First-principles data

Q: What does r2SCAN give for monoclinic lutetium scandium hafnium germanide LuScHf₂Ge₈ (space group Cm)?
A: The E_f is -0.5 eV atom⁻¹.

Task: estimate the HSE06 result for orthorhombic tantalum niobium nitride TaNb₂N₅ (space group Cmc2₁).
Answer: hole eff. mass (directional harmonic avg.) 0.552 m_e, maximum phonon frequency at Γ (simulation cell) 875.9 cm-1 and ΔH_mix relative to Ta₃N₅ (Cmcm) and Nb₃N₅ (Cmcm) 2.926 meV atom⁻¹

Task: estimate the SevenNet-l3i5 (machine-learned potential) result for rhombohedral Cd₃Hg₂SSe₄ (space group R3m).
Answer: elastic stiffness c44 11.92 GPa, ν_VRH 0.364, longitudinal wave velocity of the polycrystalline aggregate 3.232 km s⁻¹, polycrystalline shear wave velocity 1.493 km s⁻¹ and Debye temperature from elastic wave velocities 162.0 K

Q: What does PBEsol+DMFT give for tetragonal tantalum ruthenium silicide TaRu₅Si₄ (space group P4/mmm) (biaxially strained by -0.75% in the (110) plane)?
A: The maximum PM-phase persistent d-shell moment is 0.068 μB, the largest instantaneous d-shell moment m_inst is 1.439 μB and the quasi-particle mass in units of the bare band mass is 1.060.

Q: What does PET-OMAD-S (machine-learned potential) give for tetragonal Ti₄Ru₃Al intermetallic (space group P4/mmm)?
A: The modulus of rigidity (Hill average) is 84.01 GPa, the E_Hill is 216.7 GPa, the elastic stiffness c11 is 294.9 GPa, the elastic stiffness c12 is 109.7 GPa, the elastic stiffness c13 is 125.0 GPa and the elastic stiffness c33 is 240.0 GPa.

Task: estimate the PET-OMAD-S (machine-learned potential) result for hexagonal Ca₂Zn₂SiAs (space group P6̄m2).
Answer: volume 21 Å³/atom

Task: estimate the r2SCAN result for hexagonal MoAl₅ intermetallic (space group P6₃22) (remark: without LO-TO splitting).
Answer: highest optical phonon frequency at Γ 420 cm-1

Q: What does r2SCAN+rVV10 give for monoclinic HgCN₂ (space group P2₁/c) (biaxially strained by +1.5% in the (010) plane)?
A: The min. optical phonon freq. at Γ (imag. as negative) is 30.40 cm-1.

Q: What does vdW-DF3-opt1 give for linzhiite (FeSi₂) (uniaxially strained by +1% along [001]) (remark: without LO-TO splitting)?
A: The highest optical phonon frequency at Γ is 529 cm-1.

Q: What does DD-PBE0 give for trigonal sodium mercury indium bromide NaHgInBr₆ (space group P312)?
A: The calculated E_gap is 3.8 eV.

Task: estimate the PET-MAD-S 1.6+D3(BJ) (machine-learned potential) result for BiRhBr6 (space group C2).
Answer: bulk modulus K 15 GPa

Task: estimate the PBEsol result for trigonal gallium tin antimonide GaSnSb (space group P3̄m1) (uniaxially strained by -3% along [11̄00]).
Answer: volume 31 Å³/atom

Q: What does r2SCAN give for monoclinic yttrium scandium aluminum germanide YSc₃Al₄Ge₄ (space group Cm)?
A: The electronic density of states near the Fermi level (within about 0.4 eV) is 0.307 states/eV per atom.

Q: What does r2SCAN+D3(BJ) give for trigonal TaSnSSe₃ (space group P3m1)?
A: The min. optical phonon freq. at Γ (imag. as negative) is 22.55 cm-1.

Task: estimate the PBEsol result for cubic potassium strontium phosphide KSrP (space group F4̄3m).
Answer: volume 33 Å³/atom

Task: estimate the PBEsol result for rhombohedral In₅Al₂As₅Bi₂ (space group R3m).
Answer: min. optical phonon freq. at Γ (imag. as negative) 17.19 cm-1

Task: estimate the PET-OMat-S (machine-learned potential) result for orthorhombic La₂Co₅NiCu₄ intermetallic (space group Cmmm).
Answer: volume 15 Å³/atom

Task: estimate the r2SCAN result for rhombohedral magnesium lanthanum bismuth oxide Mg₂LaBiO₆ (space group R3̄).
Answer: min. optical phonon freq. at Γ (imag. as negative) 88.53 cm-1

Task: estimate the r2SCAN result for monoclinic ordered Mg₀.₇₅Hg₀.₂₅O (space group C2/m).
Answer: volume 11 Å³/atom

Q: What does LDA (VWN) give for cubic titanium gallium carbide Ti₃GaC (space group Pm3̄m)?
A: The electronic density of states near the Fermi level (within about 0.4 eV) is 0.688 states/eV per atom.

Task: estimate the r2SCAN result for orthorhombic iron phosphide FeP (space group Cmcm).
Answer: calculated E_gap 0.0 eV

Q: What does optB88-vdW give for rhombohedral In₂B₅Sb₇ (space group R3m) (remark: doubtful: it includes the strain energy of another functional's geometry)?
A: The E_f is 0.4 eV atom⁻¹.

Task: estimate the HSE06 result for rhombohedral La₂AsTe (space group R3̄m) (biaxially strained by +0.5% in the (112̄0) plane).
Answer: electronic density of states near the Fermi level (within about 0.2 eV) 0.367 states/eV per atom, mean Fermi velocity ⟨vF⟩ 6.396 10⁵ m/s, strain energy per atom 0.597 meV atom⁻¹ and half-trace of the in-plane stress tensor (compression negative) 0.592 GPa

Q: What does LDA give for cubic barium iridium zinc oxide Ba₂IrZnO₆ (space group Fm3̄m) (biaxially strained by +1% in the (001) plane) (remark: not the ground state)?
A: The electronic density of states near the Fermi level (within about 0.2 eV) is 0.649 states/eV per atom, the DOS spin polarization near EF is 16.98 % and the largest local magnetic moment (spin contribution) is 0.946 μB.